the reaction WBr5(g) + 5/8 Si2H6(g) → W(s) + 5/4 SiBr4(g) + 15/8 H2(g) | optB88-vdW//rev-vdW-DF2 (remark: this method missed its lab check, putting depositions too far uphill) | electronic energy of reaction -2.64 eV | ΔG_rxn (200 °C, each gas at 1 bar) -3.33 eV | ΔG_rxn (300 °C, each gas at 1 bar) -3.46 eV | ΔG_rxn (400 °C, each gas at 1 bar) -3.59 eV
reaction MoCl4(g) + 2 SiH3Cl(g) → MoSi2(s) + 6 HCl(g) | rev-vdW-DF2 (remark: this method missed its lab check, putting depositions too far uphill) | electronic energy of reaction 0.17 eV | ΔG_rxn (200 °C, each gas at 1 bar) -1.42 eV | ΔG_rxn (300 °C, each gas at 1 bar) -1.73 eV | ΔG_rxn (400 °C, each gas at 1 bar) -2.05 eV
reaction Ni(iPr-dad)2(g) + 5 CH3OH(g) → Ni(s) + 4 HCN(g) + 5 CO(g) + 12 CH4(g), iPr-dad: 1,4-diisopropyl-1,4-diazabutadiene | optB88-vdW//rev-vdW-DF2 (remark: this method missed its lab check, putting depositions too far uphill) | electronic energy of reaction 4.39 eV | ΔG_rxn (200 °C, each gas at 1 bar) -7.80 eV | ΔG_rxn (300 °C, each gas at 1 bar) -10.02 eV | ΔG_rxn (400 °C, each gas at 1 bar) -12.22 eV
reaction Rh(C2H4)2(acac)(g) + 7 NH3(g) → Rh(s) + 7 HCN(g) + 2 CO(g) + 29/2 H2(g), acac: acetylacetonate | r²SCAN+rVV10//rev-vdW-DF2 (remark: this method missed its lab check, putting depositions too far uphill) | electronic energy of reaction 20.10 eV | ΔG_rxn (200 °C, each gas at 1 bar) 6.83 eV | ΔG_rxn (300 °C, each gas at 1 bar) 4.77 eV | ΔG_rxn (400 °C, each gas at 1 bar) 2.68 eV